compound & symmetry & functional & result \\
\hline
Sr-Pd-Sn compound SrPdSn$_{2}$ & No. 63 & r2SCAN meta-GGA & nearest-neighbour Pd–Sn distance 2.64 Å; nearest-neighbour Sr–Sn distance 3.52 Å \\
C$_{6}$H$_{11}$BrN$_{2}$O & No. 2 & r2SCAN+rVV10 & nearest-neighbour H–O distance 0.97 Å; nearest-neighbour H–N distance 1.02 Å; nearest-neighbour C–H distance 1.08 Å; nearest-neighbour C–N distance 1.33 Å; shortest C–C bond length 1.36 Å; nearest-neighbour H–Br distance 2.35 Å \\
Sc-Ru-Au compound Sc$_{4}$Ru$_{3}$Au & No. 123 & r2SCAN meta-GGA & nearest-neighbour Sc–Ru distance 2.76 Å; nearest-neighbour Sc–Au distance 2.84 Å \\
lithium cerium silver selenide (LiCeAgSe$_{3}$) & No. 11 & r2SCAN meta-GGA & nearest-neighbour Li–Se distance 2.55 Å; nearest-neighbour Ag–Se distance 2.66 Å; nearest-neighbour Ce–Se distance 2.83 Å \\
Yb-Cu-Al compound YbCu$_{4}$Al$_{8}$ & No. 139 & r2SCAN meta-GGA & nearest-neighbour Cu–Al distance 2.54 Å; shortest Cu–Cu bond length 2.54 Å; nearest-neighbour Yb–Al distance 3.03 Å \\
Ti-Rh-Zn-Ga compound TiRh$_{4}$Zn$_{2}$Ga & No. 123 & r2SCAN meta-GGA & nearest-neighbour Rh–Ga distance 2.59 Å; nearest-neighbour Rh–Zn distance 2.59 Å; nearest-neighbour Ti–Rh distance 2.61 Å \\
manganese gallium molybdenum oxide (MnGaMoO$_{6}$) & No. 102 & r2SCAN+U & nearest-neighbour Mn–O distance 1.90 Å; nearest-neighbour Mo–O distance 1.94 Å; nearest-neighbour Ga–O distance 1.96 Å \\
RaSn3Br8 & R-3m & r2SCAN+rVV10 & nearest-neighbour Sn–Br distance 2.97 Å; nearest-neighbour Ra–Br distance 3.27 Å \\